Simulation summary

* ordered K0.5Cs0.5Cl0.5I0.5 (P4/mmm, tetragonal), pressure: 2 GPa: DFT-PBE calculated band gap 4.2 eV